Calculated properties

With ωB97M-V/SMD//B3LYP-D4, we obtain for the fifth transition state in the aqueous cleavage of the Si-N bond of Si(NH2)3-N(CH3)SiH3 (a cluster model of SiCN) by water (helped by H3PO4) (3 further explicit waters, etchant at 1 mol/L, associative path; at this point: 2 H transfers) a Si-N Wiberg bond order (bond to the leaving group) of 0.67, an intrinsic atomic orbital charge on the central Si of 1.70 e and an intrinsic atomic orbital charge on the leaving N of -1.01 e.